## Zr2C (dizirconium carbide) in P-3m1
MS1 results
density of states within about 0.2 eV of the Fermi energy: 0.625 states/eV per atom
mean carrier speed at the Fermi energy: 3.144 10⁵ m/s

## Ni2CuTi5 in Imm2
r2SCAN+rVV10 results
ΔE_f: -0.10 eV per atom